First-principles data

binary-encounter-Bethe (BEB) theory on G0W0 levels//ωB97X-D3(BJ) predicts that gaseous CrOBr3 (name: tribromooxochromium) (remark: not checked against measurements) has a Maxwell-averaged electron ionisation rate coefficient ⟨σv⟩ at T_e = 2 eV of 4.3e-16 m³/s, a Maxwell-averaged electron ionisation rate coefficient ⟨σv⟩ at T_e = 3 eV of 3.8e-15 m³/s, a Maxwell-averaged electron ionisation rate coefficient ⟨σv⟩ at T_e = 5 eV of 2.5e-14 m³/s and a Maxwell-averaged electron ionisation rate coefficient ⟨σv⟩ at T_e = 10 eV of 1.3e-13 m³/s.
binary-encounter-Bethe (BEB) theory on G0W0 levels//ωB97X-D3(BJ) gives gaseous Ru(cod)(CO)3 (name: tricarbonyl(1,5-cyclooctadiene)ruthenium) (remark: not checked against measurements) a Maxwell-averaged electron ionisation rate coefficient ⟨σv⟩ at T_e = 2 eV of 1.4e-15 m³/s, a Maxwell-averaged electron ionisation rate coefficient ⟨σv⟩ at T_e = 3 eV of 9.3e-15 m³/s, a Maxwell-averaged electron ionisation rate coefficient ⟨σv⟩ at T_e = 5 eV of 5.3e-14 m³/s and a Maxwell-averaged electron ionisation rate coefficient ⟨σv⟩ at T_e = 10 eV of 2.6e-13 m³/s.
binary-encounter-Bethe (BEB) theory on G0W0 levels//ωB97X-D3(BJ) predicts that gaseous BF3(SMe2) (name: (dimethyl sulfide)trifluoroboron) (remark: not checked against measurements) has a Maxwell-averaged electron ionisation rate coefficient ⟨σv⟩ at T_e = 2 eV of 1.2e-16 m³/s, a Maxwell-averaged electron ionisation rate coefficient ⟨σv⟩ at T_e = 3 eV of 1.3e-15 m³/s, a Maxwell-averaged electron ionisation rate coefficient ⟨σv⟩ at T_e = 5 eV of 1.2e-14 m³/s and a Maxwell-averaged electron ionisation rate coefficient ⟨σv⟩ at T_e = 10 eV of 7.6e-14 m³/s.
binary-encounter-Bethe (BEB) theory on G0W0 levels//ωB97X-D3(BJ) gives gaseous CoCp(CO)(CNMe) (name: carbonyl(cyclopentadienyl)(methyl isocyanide)cobalt) (remark: not checked against measurements) a Maxwell-averaged electron ionisation rate coefficient ⟨σv⟩ at T_e = 2 eV of 1.5e-15 m³/s, a Maxwell-averaged electron ionisation rate coefficient ⟨σv⟩ at T_e = 3 eV of 8.1e-15 m³/s, a Maxwell-averaged electron ionisation rate coefficient ⟨σv⟩ at T_e = 5 eV of 4e-14 m³/s and a Maxwell-averaged electron ionisation rate coefficient ⟨σv⟩ at T_e = 10 eV of 1.9e-13 m³/s.
binary-encounter-Bethe (BEB) theory on G0W0 levels//ωB97X-D3(BJ) predicts that gaseous TaOBr2 (name: dibromooxotantalum) (remark: not checked against measurements) has a Maxwell-averaged electron ionisation rate coefficient ⟨σv⟩ at T_e = 2 eV of 3.8e-16 m³/s, a Maxwell-averaged electron ionisation rate coefficient ⟨σv⟩ at T_e = 3 eV of 3.3e-15 m³/s, a Maxwell-averaged electron ionisation rate coefficient ⟨σv⟩ at T_e = 5 eV of 2.2e-14 m³/s and a Maxwell-averaged electron ionisation rate coefficient ⟨σv⟩ at T_e = 10 eV of 1.1e-13 m³/s.
binary-encounter-Bethe (BEB) theory on G0W0 levels//ωB97X-D3(BJ) predicts that gaseous ZrOCl (name: chlorooxozirconium) (remark: not checked against measurements) has a Maxwell-averaged electron ionisation rate coefficient ⟨σv⟩ at T_e = 2 eV of 6.8e-16 m³/s, a Maxwell-averaged electron ionisation rate coefficient ⟨σv⟩ at T_e = 3 eV of 4e-15 m³/s, a Maxwell-averaged electron ionisation rate coefficient ⟨σv⟩ at T_e = 5 eV of 2e-14 m³/s and a Maxwell-averaged electron ionisation rate coefficient ⟨σv⟩ at T_e = 10 eV of 8.6e-14 m³/s.
binary-encounter-Bethe (BEB) theory on G0W0 levels//ωB97X-D3(BJ) predicts that gaseous Si(NMe2) (name: (dimethylamido)silicon) (remark: not checked against measurements) has a Maxwell-averaged electron ionisation rate coefficient ⟨σv⟩ at T_e = 2 eV of 1.2e-15 m³/s, a Maxwell-averaged electron ionisation rate coefficient ⟨σv⟩ at T_e = 3 eV of 5.7e-15 m³/s, a Maxwell-averaged electron ionisation rate coefficient ⟨σv⟩ at T_e = 5 eV of 2.6e-14 m³/s and a Maxwell-averaged electron ionisation rate coefficient ⟨σv⟩ at T_e = 10 eV of 1e-13 m³/s.
binary-encounter-Bethe (BEB) theory on Hartree-Fock orbitals with an ωB97M-V threshold gives gaseous BMe2(hfac) (name: (hexafluoroacetylacetonato)dimethylborane) (remark: not checked against measurements) a Maxwell-averaged electron ionisation rate coefficient ⟨σv⟩ at T_e = 2 eV of 1.8e-16 m³/s, a Maxwell-averaged electron ionisation rate coefficient ⟨σv⟩ at T_e = 3 eV of 1.8e-15 m³/s, a Maxwell-averaged electron ionisation rate coefficient ⟨σv⟩ at T_e = 5 eV of 1.5e-14 m³/s and a Maxwell-averaged electron ionisation rate coefficient ⟨σv⟩ at T_e = 10 eV of 1e-13 m³/s.